Calculated properties

| Formula | Symmetry | Case | Theory | Remark | Smallest-magnitude principal value of the ⁹¹Zr hyperfine tensor [MHz] | Intermediate-magnitude principal value of the ⁹¹Zr hyperfine tensor [MHz] | ⁹¹Zr hyperfine interaction tensor eigenvalue of greatest magnitude [MHz] |
|---|---|---|---|---|---|---|---|
| monoclinic ZrO2 | P21/c | Cl on O's site next to Y on Zr's site, charge +1, spin 1/2, on the O site with 3 Zr at a mean 2.09 Å, about C1 symmetry, nucleus: Zr with 6 O at 2.04 to 2.23 Å and 1 Cl at 2.57 Å, 4.92 Å from the atom with the most spin | HSE06 | this charge is never the stable one; the isotropic part is numerically unsure by about 3 MHz; the isotropic part lacks core polarization | -6.16 | -6.55 | -16.7 |